{"formula": "In7AlP8", "sg": "Amm2", "xc": "vdW-DF3-opt1", "remark": "doubtful: it includes the strain energy of another functional's geometry", "formation energy per atom [eV atom⁻¹]": -0.25}
{"formula": "Ga₂IrTi₅", "sg": "I4/mmm", "xc": "DFT (PBEsol)", "formation energy per atom [eV atom⁻¹]": -0.54}
{"formula": "CoRh", "sg": "P-3m1", "xc": "r2SCAN meta-GGA", "volumetric mass density [g cm⁻³]": 10.71, "mean NN distance [Å]": 2.503, "cell length a [Å]": 2.636, "c-axis lattice parameter [Å]": 8.341, "average nearest-neighbor distance at the 12-coordinate Rh site [Å]": 2.649}
{"formula": "BaO₄Sn₃", "sg": "P-62c", "xc": "TASK", "calculated lowest direct band-gap energy E_dir [eV]": 2.969}
{"formula": "C4H12Br4FeP", "sg": "F-43m", "case": "+2% biaxial strain in the (001) plane, other dimensions held", "xc": "HSE06+D3", "total magnetic moment per atom [μB per atom]": 0.23}
{"formula": "PdPt₃Si₄", "sg": "P-1", "case": "uniaxially strained by -3% along [100]", "xc": "r2SCAN meta-GGA", "DOS within ~0.4 eV of EF [states/eV per atom]": 0.237, "E_strained − E_unstrained [meV per atom]": 8.746, "uniaxial stress (tension positive) [GPa]": -6.355}
{"formula": "Zn2Hg2SSe3", "sg": "P3m1", "case": "+2.4% biaxial strain in the (0001) plane, other dimensions held", "xc": "B3PW91", "calculated lowest direct band-gap energy E_dir [eV]": 1.025}
{"formula": "TiBi2RuO6", "sg": "R3", "xc": "DFT (PBEsol)", "minimum optical phonon frequency ω_min at the Γ point (imaginary modes negative) [cm-1]": 18.60}